DFT results

[DFT-LDA] Mn6NiAs2 [P-62m] (remark: doubtful): net moment = 0.25 μB per atom
[HSE06 hybrid DFT] tetragonal AuRu3Hf8 [P4/mmm, #123]: energy of formation = -0.54 eV per atom
[PET-OMat-S (machine-learned potential)] monoclinic CuAg4Co3 [P2/m, #10]: volume = 14.6 Å³ per atom
[PET-OMAD-S (machine-learned potential)] Sr2AgBi [P4/mmm], started as P4/mmm (form 1): energy of formation = -0.53 eV per atom
[DFT-LDA] trigonal ordered Hf0.5Zr0.5Fe2 [P-3m1, #164]: density of states within about 0.4 eV of the Fermi level = 1.113 states/eV per atom, spin polarisation near the Fermi level = -11.31 %, largest spin moment on one atom = 1.681 μB
[rev-vdW-DF2] hexagonal SnSSe [P63mc, #186], under biaxial strain of +3% in the (0001) plane, other dimensions fixed (remark: without LO-TO splitting): top optical phonon = 290 cm⁻¹
[DFT-LDA] cinnabar-type HgTe, -3.6% [0001] uniaxial strain, lateral dimensions fixed: calculated band gap = 0.53 eV [lab value: unstrained HgTe (phase not stated): band gap 0.0 eV (zero-gap material)]
[PET-OMat-S (machine-learned potential)] monoclinic GaSbO4 [C2/m, #12]: lowest optical phonon at the zone centre (negative if imaginary) = 102.2 cm⁻¹
[DFT (PBEsol)] Cu2CaGeTe4 [Aem2]: energy of formation = -0.34 eV per atom
[MACE-MPA-0 (machine-learned potential)] IrBiTe [Pmn21]: shear modulus (Hill average) = 47.35 GPa, Young's modulus (Hill average) = 123.9 GPa, Poisson's ratio (Hill average) = 0.308, longitudinal speed of sound in a polycrystal = 3.839 km/s, transverse speed of sound in a polycrystal = 2.020 km/s, elastic Debye temperature = 229.3 K
[HSE06+D3(BJ)] C12H9NOS2 [P21/c] (remark: doubtful: the cell isn't fully relaxed): calculated band gap = 3.57 eV
[r2SCAN meta-GGA] tetragonal Mn2Zn5Sb [I4mm, #107] (remark: not the ground state): density = 7.077 g/cm³, mean distance to the nearest neighbour = 2.704 Å, lattice constant a = 4.036 Å, lattice constant c = 16.09 Å, mean distance from the Zn site to its 12 nearest neighbours = 2.880 Å
[DFT (PBEsol)] tetragonal GaMnCo2 [P4/mmm, #123], starting from P4/mmm structure 1: elastic constant C12 = 180.3 GPa, elastic constant C13 = 174.8 GPa, elastic constant C33 = 284.2 GPa, elastic constant C44 = 136.4 GPa, largest spin moment on one atom = 2.620 μB, Poisson's ratio (Hill average) = 0.304 [lab value: GaMnCo2 (L21, Fm-3m): ordered moment 3 μB (for Mn)]
[GLLB-SC] V2MoO8 [Cmm2], -0.75% uniaxial strain along [100]: mean electron mass = 1.17 electron masses
[DFT (PBEsol)] cubic SrGeBr6 [Fm-3m, #225]: elastic constant C11 = 51.52 GPa, elastic constant C12 = 4.83 GPa, elastic constant C44 = 0.21 GPa
[rSCAN] rhombohedral RbBrCl2 [R-3m, #166], (0001) plane strained biaxially by +2%: calculated band gap = 2.75 eV
[PBEsol+DMFT] BaLaFeTaO6 [I-4]: largest lasting moment of a d shell in the paramagnet = 3.825 μB, largest instantaneous moment of a d shell = 3.852 μB
[MS-B86bl] Au6AgAl2 [Fmmm]: density of states within about 0.2 eV of the Fermi level = 0.252 states/eV per atom
[DFT (PBEsol)] Sr3AsClBr2 [P4/mmm], +0.5% biaxial strain in the (001) plane: calculated band gap = 1.41 eV
[r2SCAN meta-GGA] tetragonal PdPt4MgSb [P4/mmm, #123], (001) plane strained biaxially by -1.5%: density of states within about 0.2 eV of the Fermi level = 0.335 states/eV per atom, energy relative to the unstrained cell = 5.414 meV/atom, mean in-plane stress, positive in tension = -3.494 GPa
[PET-OMAD-S (machine-learned potential)] rhombohedral Cd3SnSeTe3 [R3m, #160]: volume = 35.0 Å³ per atom
[HISS] Y2AuPd3 [P4mm], +1.5% uniaxial strain along [100], other dimensions held: energy relative to the unstrained cell = 1.687 meV/atom, uniaxial stress, positive in tension = 1.835 GPa
[HSE06 hybrid DFT] orthorhombic K4Au2PBi [Amm2, #38], uniaxial strain ε = +1% along [100]: volume = 33.0 Å³ per atom
[SCAN+rVV10] cubic ZnAuY2 [Fm-3m, #225]: energy of formation = -0.81 eV per atom